Simulation summary

| Compound | Symmetry | Case | Method | Remark | Result |
|---|---|---|---|---|---|
| TiMoSe₄ | P6̄m2 | - | LDA | - | electronic density of states near the Fermi level (within about 0.4 eV) 0.324 states/eV per atom |
| TlAg | Pm3̄m | - | r2SCAN+D3(BJ) | doubtful | electronic density of states near the Fermi level (within about 0.4 eV) 0.333 states/eV per atom; enthalpy of mixing ΔH_mix with respect to pure Im3̄m thallium and Im3̄m silver 130.4 meV/atom |
| CaMnSi | P4/nmm | neutral Ca vacancy, 24-atom cell | PBEsol | - | electronic density of states near the Fermi level (within about 0.4 eV) 0.779 states/eV per atom; spin polarisation in the vicinity of the Fermi level -21.35 %; net spin magnetic moment per cell 14.79 μ_B; largest atomic spin magnetic moment 2.013 μ_B |
| ZrSnS₄ | - | two-dimensional (2D) nanosheet | PBE | - | ionization energy 6.59 eV |
| NaMnH4 | Cmmm | (010) surface, 13.5 Å film | PBEsol | - | electronic density of states near the Fermi level (within about 0.2 eV) 0.219 states/eV per atom; spin polarisation in the vicinity of the Fermi level -71.50 %; largest atomic spin magnetic moment 2.836 μ_B |
| Mo₂GaC MAX phase | - | neutral missing C atom (v(C)), supercell of 32 atoms | r2SCAN | - | avg. 1NN radial relaxation around the defect (+ outward, − inward) -0.124 angstrom; maximum host-atom displacement Δr_max 0.125 angstrom |
| TaWN₂(112̄0) slab | P6̄m2 | slab thickness = 4.4 Å | r2SCAN | - | electronic density of states near the Fermi level (within about 0.2 eV) 0.732 states/eV per atom |
| AuIn₂(111) slab | Fm3̄m | slab thickness = 15.5 Å | PBE | - | average nearest-neighbor distance 2.888 angstrom; slab thickness between the outermost nuclei 13.50 angstrom; separation of the closest pair of atoms 2.880 angstrom |
| Hf₂Al₃NbC₆ | C2 | - | PBE | - | formation energy from the elements -0.11 eV per atom |
| HfZrTi6O16 | Pmmm | - | LDA+U | - | cell volume per atom 10.8 Å³/atom |
| BiAlO₃ | R3m | - | PBE0@PBE | - | calculated band gap 4.70 eV |
| ordered WSe₁.₂₅S₀.₇₅ | Cm | - | GFN1-xTB (tight binding) | - | calculated largest energy gap near the Fermi level 1.488 eV; calculated HOMO-LUMO energy gap ΔEHL 1.488 eV |